formula; space group; functional; lightness (L*); CIELAB a* (+ red, − green); CIELAB b* (+ yellow, − blue); chroma (C*ab)
tetragonal Y2Pd4GaGe3; No. 115; r2SCAN; 78; 2; 14; 14
tetragonal Sc2MgCBi; No. 123; r2SCAN; 71; -1; -3; 3
monoclinic Y4Ir2InGe4; No. 12; r2SCAN; 75; 1; 0.00; 1
Sc4Bi2SbSe; P2/m; r²SCAN+rVV10; 70; 0.00; -2; 2
NaPd3Ge2; Imma; r2SCAN; 74; 1; -1; 1
monoclinic H2Te (hydrogen telluride); No. 11; r²SCAN+rVV10; 76; 16; 9; 18
tetragonal Hf4ZnP; No. 97; r2SCAN; 72; 2; -1; 2
tetragonal SrCa2LaCo; No. 123; r2SCAN; 78; -1; 3; 3